Computed values

DD-RSH-CAM+SOC gives monoclinic LaYTa2O8 in P2 a computed smallest direct gap of 7.147 eV.